Compound	Theory	Remark	Result
a-GeSbSe (atomic ratio Ge:Sb:Se = 37:5:58)	r²SCAN+rVV10	a learned potential made the glass	mean Born effective charge of germanium 2.22 e; mean Born effective charge of antimony 2.67 e; mean Born effective charge of selenium -1.65 e
a-Zn27.3Al18.2O54.5	r²SCAN+rVV10	a learned potential made the glass	mean Born effective charge of aluminum 2.70 e; mean Born effective charge of oxygen -1.92 e; mean Born effective charge of zinc 2.06 e
a-Sb2Se3	r²SCAN+rVV10	a learned potential made the glass	mean Born effective charge of antimony 3.18 e; mean Born effective charge of selenium -2.12 e
a-Ti18.5Al17.8O63.7	r²SCAN+rVV10	a learned potential made the glass	mean Born effective charge of aluminum 3.17 e; mean Born effective charge of oxygen -2.24 e; mean Born effective charge of titanium 4.68 e
a-Si31.4P1.7O66.9	r²SCAN+rVV10	a learned potential made the glass	mean Born effective charge of oxygen -1.58 e; mean Born effective charge of phosphorus 3.20 e; mean Born effective charge of silicon 3.19 e
a-Al–Zr–Hf–O–N (23.6 at.% Al, 10.9 at.% Zr, 7.6 at.% Hf, 29 at.% O and 29 at.% N)	r²SCAN+rVV10	a learned potential made the glass	mean Born effective charge of aluminum 2.79 e; mean Born effective charge of hafnium 4.58 e; mean Born effective charge of nitrogen -2.88 e; mean Born effective charge of oxygen -2.39 e; mean Born effective charge of zirconium 4.73 e
amorphous N38H32Si30 at 2.522 g/cm³	r²SCAN+rVV10	a learned potential made the glass	mean Born effective charge of hydrogen -0.06 e; mean Born effective charge of nitrogen -2.29 e; mean Born effective charge of silicon 2.98 e
a-Ga18.2Hf18.2O63.6	r²SCAN+rVV10	a learned potential made the glass	mean Born effective charge of gallium 3.07 e; mean Born effective charge of hafnium 4.82 e; mean Born effective charge of oxygen -2.25 e
a-Al–Si–O–N (36 at.% Al, 4.9 at.% Si, 49.6 at.% O and 9.5 at.% N)	r²SCAN+rVV10	a learned potential made the glass	mean Born effective charge of aluminum 2.72 e; mean Born effective charge of nitrogen -2.16 e; mean Born effective charge of oxygen -1.87 e; mean Born effective charge of silicon 3.16 e
a-In35.8Hf3.5O60.7	r²SCAN+rVV10	a learned potential made the glass	mean Born effective charge of hafnium 5.00 e; mean Born effective charge of indium 3.29 e; mean Born effective charge of oxygen -2.23 e
a-Si28.2Y6.2O65.6	r²SCAN+rVV10	a learned potential made the glass	mean Born effective charge of oxygen -1.73 e; mean Born effective charge of silicon 3.27 e; mean Born effective charge of yttrium 3.50 e
a-Sn19.2Ga10In4.1Zn3.7O63.1	r²SCAN+rVV10	a learned potential made the glass	mean Born effective charge of gallium 3.09 e; mean Born effective charge of indium 3.33 e; mean Born effective charge of oxygen -2.07 e; mean Born effective charge of tin 4.05 e; mean Born effective charge of zinc 2.25 e
a-BC:H (8 at.% B, 86 at.% C and 6 at.% H, density 3.199 g/cm³)	r²SCAN+rVV10	a learned potential made the glass; the glass is under strong stress	mean Born effective charge of boron 1.02 e; mean Born effective charge of carbon -0.10 e; mean Born effective charge of hydrogen 0.03 e
a-Si–Al–Hf–O–N (16.2 at.% Si, 12.5 at.% Al, 11.7 at.% Hf, 29.8 at.% O and 29.8 at.% N)	r²SCAN+rVV10	a learned potential made the glass	mean Born effective charge of aluminum 2.84 e; mean Born effective charge of hafnium 4.48 e; mean Born effective charge of nitrogen -2.55 e; mean Born effective charge of oxygen -2.15 e; mean Born effective charge of silicon 3.26 e
a-Si22.4Al9.6B3.6O64.5	r²SCAN+rVV10	a learned potential made the glass	mean Born effective charge of aluminum 2.68 e; mean Born effective charge of boron 2.18 e; mean Born effective charge of oxygen -1.63 e; mean Born effective charge of silicon 3.20 e
amorphous Zr66Si15Al10Ti9 oxide	r²SCAN+rVV10	a learned potential made the glass	mean Born effective charge of aluminum 3.05 e; mean Born effective charge of oxygen -2.35 e; mean Born effective charge of silicon 3.61 e; mean Born effective charge of titanium 4.47 e; mean Born effective charge of zirconium 5.05 e